Computed values

Compound  Symmetry  Case  Functional  Net moment [μB/atom]
MnSe  Fm-3m  -  r²SCAN  2.31
TiIn  P-6m2  (11-20) surface, 4.6 Å film  GGA-PBE  0.41
orthorhombic YMnO3  -  (100) surface plane, 11.2 Å thick film  GGA-PBEsol  0.80
Fe2Co3  C2/m  (001) surface plane, 7.9 Å thick film  GGA-PBEsol  2.04